We ran r2SCAN+rVV10 on SiGe3 [Imm2] and found that its ρ is 4.678 g/cm3, its average distance from each atom to its closest neighbor is 2.395 Å, its a-axis length is 3.940 Å, its lattice constant b is 13.02 Å, its cell length c is 6.810 Å and its average of the 4 shortest interatomic distances from the Si site is 2.397 Å. When ordered Cd0.6Zn0.4Se0.8Te0.2 [#44] is calculated with DFT (PBEsol), the V/N is 26.6 Å³/atom.